First-principles data

| formula | space group | system | theory | result | measured |
|---|---|---|---|---|---|
| AlB2-type YB2 | P6/mmm | +1% (0001) biaxial strain | GGA-PBEsol | calculated electronic band gap 0.00 eV | unstrained YB2 (P6/mmm): band gap 0 eV (metallic, no gap) |
| P | - | two-dimensional crystal, ε_biax = +1.6% in plane | vdW-DF-C09 | ionization energy 5.06 eV | - |